Calculated properties

Q: What does HSE06 give for trigonal Cu2Lu2S3Se (P3m1)?
A: The computed lowest direct bandgap is 2.86 eV.